First-principles data

Q: What does r2SCAN+rVV10 on rescaled rev-vdW-DF2 geometries give for F absorbed interstitially just beneath the Al3Sc(111) surface with Al/Sc termination (weakest-bound of 9 F_ads per cell (10.3 nm⁻²) taken to its lowest-energy site with depth between 2.15 and 4.3 Å, the rest remaining F_ads) (remark: the same calculation in rev-vdW-DF2 missed its lab check on pure metals; reference state: metastable, as a structure with a displaced host atom lies lower)?
A: The energy with respect to surface-adsorbed F is 2.45 eV.